Calculated properties

Compound; Symmetry; System; Method; Remark; Result
orthorhombic W3Sc2O12; -; W on the Sc site; HSE06; -; "(3+/2+) CTL above the VBM 1.86 eV; (3+/2+) CTL below the CBM 3.89 eV; (2+/+) CTL above the VBM 2.83 eV; (2+/+) CTL below the CBM 2.92 eV; (+/0) CTL above the VBM 3.76 eV; (+/0) CTL below the CBM 1.98 eV"
ordered MgTe0.8Se0.2; #156; (10-10) surface plane, outermost layer Mg5Te5, subsurface Mg5Te3Se2, from the bulk band edges; HSE06; -; ionization potential (IP) 6.42 eV
Fe2Rb4O5; #15; (10-1) surface plane, outermost layer Rb, subsurface half a layer of O and Rb2Fe2O3, from the bulk band edges; r2SCAN+U; -; ionization potential (IP) 3.36 eV
SmNa3Br6; #148; Br monovacancy; HSE06; 4f levels left out; "(+/0) CTL above the VBM 4.53 eV; (+/0) CTL below the CBM 1.06 eV; (0/−) CTL above the VBM 5.04 eV; (0/−) CTL below the CBM 0.55 eV"
CaSr2TeO6; #14; (10-1) surface plane, outermost layer O, subsurface O and O, from the bulk band edges; HSE06; -; electron affinity (EA) 1.94 eV
rhombohedral AlLaO3; #167; complex of an Al monovacancy and substitutional Hf on the Al site; r2SCAN; -; "lowest energy found at a separation of 5.36 Å relative to the nearest-neighbor pair (charge state -2) -0.25 eV; lowest energy found at a separation of 5.37 Å relative to the nearest-neighbor pair (charge state -2) -0.26 eV"
Ga2ZnS4; #111; substitutional Li on the Zn site, in the growth that favours it most; r2SCAN with HSE06 band edges; further charges may be stable; midgap formation energy 0.30 eV
InOF; #70; (001) surface plane, outermost layer half a layer of F, subsurface O, from the bulk band edges; r2SCAN; -; electron affinity (EA) 6.42 eV
Ba3Zr2O7; I4/mmm; interstitial H; r2SCAN with HSE06 band edges; -; "(+/−) CTL above the VBM 3.29 eV; (+/−) CTL below the CBM 1.39 eV"
GaTlTe2; #140; (110) surface plane, outermost layer half a layer of Tl, subsurface Te, from the bulk band edges; HSE06; -; electron affinity (EA) 3.47 eV
RhGeTe; #61; substitutional Br on the Te site; DD-RSH-CAM; further charges may be stable; "(+/0) CTL above the VBM 0.50 eV; (+/0) CTL below the CBM 0.00 eV"
Nb2TaO6; #136; neutral Ta monovacancy, Ta-rich; r2SCAN; -; ΔE_f 3.17 eV